DFT results

Q: What does HSE06@PBE give for WMo3Se2Te6 (P3m1) (-0.75% uniaxial strain along [0001])?
A: The calculated VBM–CBM gap is 0.70 eV.

Q: What does LDA give for Al2 Au1 Cu1 O4 (P6̄m2, no. 187) (at 9 GPa)?
A: The calculated VBM–CBM gap is 1.23 eV.

Task: estimate the r2SCAN result for Ca1 Na1 (P4/mmm, no. 123) (on the lattice of SrCa).
Answer: calculated VBM–CBM gap 0.00 eV

Task: estimate the LAK result for Ge2 Ni3 Pd1 Si2 (Pm, no. 6) (at 5 GPa).
Answer: calculated VBM–CBM gap 0.00 eV

Q: What does HSE06@PBE give for a sheet of SnZrF6?
A: The calculated VBM–CBM gap is 6.48 eV.

Task: estimate the HSE06 result for Cl1 P1 Zn2 (P3m1, no. 156).
Answer: calculated VBM–CBM gap 0.43 eV

Task: estimate the HSE06@PBE result for Hg2 Pb1 Te4 Zn1 (Pmm2, no. 25).
Answer: calculated VBM–CBM gap 0.62 eV

Q: What does RPBE give for Ge2 Pb1 Si1 (P3m1, no. 156) (-2.4% uniaxial strain along [1-100])?
A: The calculated VBM–CBM gap is 0.00 eV.